We ran SOGGA11 on trigonal Cd3HgSTe3 [P3m1] (-1.5% uniaxial strain along [11-20]) and found that its ΔE vs. the undeformed cell is 1.112 meV atom⁻¹ and its σ (uniaxial, tension positive) is -0.542 GPa.
When orthorhombic Hf2ZrGa3 [Cmmm] (+1.5% biaxial strain in the (001) plane) is calculated with MACE-MPA-0 (machine-learned potential), the ΔE vs. the undeformed cell is 3.733 meV atom⁻¹ and the average in-plane stress (tensile positive) is 2.102 GPa.
We ran r²SCAN on trigonal scandium oxysulfide (Sc2O2S) [P-3m1] (+3% biaxial strain in the (0001) plane, other dimensions held) and found that its ΔE vs. the undeformed cell is 23.63 meV atom⁻¹ and its average in-plane stress (tensile positive) is 8.858 GPa.
When rhombohedral Zr2PdAl3 [R-3m] (-1.5% uniaxial strain along [1-100]) is calculated with PET-OMat-S (machine-learned potential), the ΔE vs. the undeformed cell is 2.380 meV atom⁻¹ and the σ (uniaxial, tension positive) is -2.894 GPa.
We ran r²SCAN on tetragonal sodium zinc arsenate (NaZnAsO4) [I-4] (-1% uniaxial strain along [100]) and found that its ΔE vs. the undeformed cell is 0.148 meV atom⁻¹ and its σ (uniaxial, tension positive) is -0.330 GPa.
We ran CHGNet 0.3.0 (machine-learned potential) on LiRuF6 [P312] (+3% biaxial strain in the (11-20) plane) and found that its ΔE vs. the undeformed cell is 2.905 meV atom⁻¹ and its average in-plane stress (tensile positive) is 1.124 GPa.
When Ag2ZnSiS4 [Pc] (-3% uniaxial strain along [001]) is calculated with r2SCAN+D3(BJ), the ΔE vs. the undeformed cell is 2.881 meV atom⁻¹ and the σ (uniaxial, tension positive) is -1.437 GPa.
When trigonal zinc silicon nitride (ZnSiN2) [P3m1] (+1.5% uniaxial strain along [11-20], other dimensions held) is calculated with GGA-PBEsol, the ΔE vs. the undeformed cell is 1.948 meV atom⁻¹ and the σ (uniaxial, tension positive) is 4.614 GPa.
We ran GFN1-xTB (tight binding) on β-silicon nitride [P63/m] (+1% biaxial strain in the (0001) plane) and found that its ΔE vs. the undeformed cell is 2.890 meV atom⁻¹ and its average in-plane stress (tensile positive) is 4.036 GPa.
We ran r²SCAN on CdZn6S7 [R3m] (+3.6% shear strain between [11-20] and [0001]) and found that its ΔE vs. the undeformed cell is 2.174 meV atom⁻¹ and its tangential stress is 0.951 GPa.
We ran AM05 on 4H-silicon carbide (+1.5% biaxial strain in the (10-10) plane) and found that its ΔE vs. the undeformed cell is 7.684 meV atom⁻¹ and its average in-plane stress (tensile positive) is 7.651 GPa.
When monoclinic CdN6 [C2] (-2.4% uniaxial strain along [100]) is calculated with r²SCAN, the ΔE vs. the undeformed cell is 0.801 meV atom⁻¹ and the σ (uniaxial, tension positive) is -0.718 GPa.
When rock-salt calcium telluride [Fm-3m] (-3.6% biaxial strain in the (001) plane) is calculated with PET-OMat-S (machine-learned potential), the ΔE vs. the undeformed cell is 28.00 meV atom⁻¹ and the average in-plane stress (tensile positive) is -4.135 GPa.
We ran r²SCAN on monoclinic K2PbSTe [P21/m] (+3.6% shear strain between [100] and [010]) and found that its ΔE vs. the undeformed cell is 0.514 meV atom⁻¹ and its tangential stress is 0.117 GPa.
When wurtzite aluminum arsenide [P63mc] (-2.4% uniaxial strain along [0001]) is calculated with r²SCAN, the ΔE vs. the undeformed cell is 6.270 meV atom⁻¹ and the σ (uniaxial, tension positive) is -3.651 GPa.
We ran r²SCAN on tetragonal zirconium germanate (ZrGeO4) [I41/a] (+4.5% biaxial strain in the (001) plane) and found that its ΔE vs. the undeformed cell is 56.81 meV atom⁻¹ and its average in-plane stress (tensile positive) is 17.85 GPa.
We ran PET-OMat-S (machine-learned potential) on tetragonal ordered Ga0.5Al0.5P [P-4m2] (+1.5% uniaxial strain along [100]) and found that its ΔE vs. the undeformed cell is 1.785 meV atom⁻¹ and its σ (uniaxial, tension positive) is 1.816 GPa.
When tetragonal ordered Mg0.5Zn0.5Te [I-42d] (+0.5% biaxial strain in the (110) plane) is calculated with PET-OMAD-S (machine-learned potential), the ΔE vs. the undeformed cell is 0.358 meV atom⁻¹ and the average in-plane stress (tensile positive) is 0.358 GPa.
We ran r²SCAN on tetragonal ordered AgBr0.2I0.8 [I4/mmm] (+2% biaxial strain in the (110) plane) and found that its ΔE vs. the undeformed cell is 3.523 meV atom⁻¹ and its average in-plane stress (tensile positive) is 0.946 GPa.
We ran PET-OMat-S (machine-learned potential) on trigonal AlInWO6 [P312] (+2% biaxial strain in the (10-10) plane, other dimensions held) and found that its ΔE vs. the undeformed cell is 12.58 meV atom⁻¹ and its average in-plane stress (tensile positive) is 8.788 GPa.
When rhombohedral SrLaAsS [R3m] (+5.4% shear strain between [11-20] and [0001]) is calculated with r2SCAN+D3(BJ)-ATM, the ΔE vs. the undeformed cell is 11.71 meV atom⁻¹ and the tangential stress is 2.422 GPa.
When Cu4Sn [I4/m] (+1.6% biaxial strain in the (001) plane) is calculated with mBEEF (remark: doubtful), the ΔE vs. the undeformed cell is 1.171 meV atom⁻¹.
When NiAs-type ScTe [P63/mmc] (-1% biaxial strain in the (11-20) plane) is calculated with MACE-MPA-0 (machine-learned potential), the ΔE vs. the undeformed cell is 1.895 meV atom⁻¹ and the average in-plane stress (tensile positive) is -1.208 GPa.
When trigonal HfPtSe3Te [P3m1] (+1.5% biaxial strain in the (0001) plane) is calculated with r2SCAN+D3(BJ), the ΔE vs. the undeformed cell is 5.155 meV atom⁻¹ and the average in-plane stress (tensile positive) is 2.162 GPa.
When trigonal InGa5As6 [P31m] (+1.5% uniaxial strain along [11-20]) is calculated with r²SCAN, the ΔE vs. the undeformed cell is 1.871 meV atom⁻¹ and the σ (uniaxial, tension positive) is 1.689 GPa.
We ran r²SCAN on monoclinic Ag2ZnSiO4 [Pc] (-3% biaxial strain in the (001) plane) and found that its ΔE vs. the undeformed cell is 7.425 meV atom⁻¹ and its average in-plane stress (tensile positive) is -2.896 GPa.
When rhombohedral ordered Ge0.4Sn0.6 [R3m] (+4.5% biaxial strain in the (0001) plane, other dimensions held) is calculated with LDA, the ΔE vs. the undeformed cell is 41.57 meV atom⁻¹ and the average in-plane stress (tensile positive) is 4.732 GPa.
We ran WC on rhombohedral ordered CaS0.5Se0.5 [R-3m] (+1.5% biaxial strain in the (0001) plane) and found that its ΔE vs. the undeformed cell is 3.131 meV atom⁻¹ and its average in-plane stress (tensile positive) is 1.516 GPa.
When rhombohedral Sc2SiTe [R-3m] (+1% biaxial strain in the (10-10) plane) is calculated with PET-OMat-S (machine-learned potential), the ΔE vs. the undeformed cell is 1.711 meV atom⁻¹ and the average in-plane stress (tensile positive) is 1.152 GPa.
We ran vdW-DF-C09 on rhombohedral barium titanate [R3m] (+1% biaxial strain in the (10-10) plane) and found that its ΔE vs. the undeformed cell is 2.022 meV atom⁻¹ and its average in-plane stress (tensile positive) is 2.496 GPa.
We ran r²SCAN on orthorhombic Sr2Mg3O5 [Immm] (+0.8% uniaxial strain along [001]) and found that its ΔE vs. the undeformed cell is 0.499 meV atom⁻¹ and its σ (uniaxial, tension positive) is 1.535 GPa.
When tetragonal AgCd2GaTe4 [I-42m] (+1% biaxial strain in the (001) plane, other dimensions held) is calculated with GGA-PBEsol, the ΔE vs. the undeformed cell is 1.872 meV atom⁻¹ and the average in-plane stress (tensile positive) is 0.917 GPa.